Calculated properties

| Compound | Symmetry | System | experiment | Theory | Result |
|---|---|---|---|---|---|
| rhombohedral LaYAsSb (112̄0) | R3m | 4.3 Å film | - | HSE12s | IP 4.46 eV |
| rhombohedral LaAlO₃ | - | - | formation enthalpy -3588 kJ/mol for La2Al2O6 (298 K) | HSE | formation energy from the elements -3.50 eV per atom |
| rhombohedral Ca₃Cu₇MgZn | R3m | - | - | HSE | calculated band gap Eg 0.00 eV |
| monoclinic Rh₁₅Ir₂Pt₁₉ | Cm | middle pair | - | r²SCAN | lattice constant a 11.64 angstrom; unit-cell edge length b 11.60 angstrom; unit cell dimension c 8.688 angstrom; shortest Ir–Ir distance 3.860 angstrom |